Computed values

[DD-RSH-CAM] K2NaH2F (Cm), +1.2% isotropic strain within the (001) plane: computed E_g (direct) = 6.727 eV
[HSE06] KInO2 (R-3m): computed E_g (direct) = 3.881 eV
[mBJ+SOC] bct Si (I4/mmm): computed E_g (direct) = 1.081 eV [lab value: Si (Fd-3m): smallest direct gap 3.38 eV (298 K, approximate, transition at zone centre, electromodulation reflectance)]
[HISS] CsKCaBrI3 (Imm2): computed E_g (direct) = 5.247 eV